DFT results

crystal; space group; system; functional; remark; result
AgInSn; F-43m; -; r2SCAN meta-GGA; -; formation energy 0.11 eV per atom
In4P3Sb; Cm; -; PET-OMat-S (machine-learned potential); -; bulk modulus 50 GPa
Zn5HgTe6; Cm, No. 8; -; MS2; -; hole mass (harmonic mean over directions) 0.186 m_e
ordered W0.5Mo0.5Te2; -; nanosheet, +1.6% biaxial strain in its plane; r2SCAN meta-GGA; doubtful: the k-points may have missed a band edge, or a crossing of bands; computed band gap 0.99 eV